At the B3LYP-D4/C-PCM with 12 explicit outer waters level, the dication [La(C5H7O2)(H2O)7]²⁺ in water (tricapped trigonal prismatic, singlet, ligand bound by 2 carbonyl O; ligand, in any protonation state: acetylacetonate) shows a mean bond length from La to the ligand's carbonyl O of 2.548 Å, a mean La–O(aqua) distance of 2.693 Å, a total number of HBs donated to the outer solvating waters of 11 and a number of hydrogen bonds donated to the solute by outer-shell water molecules of 7.